Simulation summary

1. reduced-density amorphous InGaZnO₄ (ρ = 5.24 g cm⁻³), Ga atom (with a share of the trapped electrons; neighbours O at 1.86, 1.87 and 1.91 Å; nearest metal In at 2.64 Å; 2.85 Å from the defect) at interstitial H (charge -1; as a hydroxyl; nearest metals Zn at 2.7 Å, In at 2.8 Å, Ga at 2.8 Å, In at 3.0 Å and Zn at 3.1 Å): LAK on r2SCAN geometries (remark: such values missed their lab check; a learned potential made the glass; metals trap two of the electrons, and in HSE06 such forms are almost never as stable as charge +1; includes a lasting rearrangement of the glass; the sign means little, as η is near 1) C_Q(⁷¹Ga) 16.5 MHz, quadrupolar asymmetry parameter ηQ 0.97